| Formula | Space group | Functional | Remark | Excess enthalpy over a mechanical mixture of I-42d In2PSb and I-42d Ga2PSb [meV per atom] |
|---|---|---|---|---|
| In3GaP2Sb2 | C2 | PBEsol+D3(BJ) | doubtful: it includes the strain energy of another functional's geometry | 5.067 |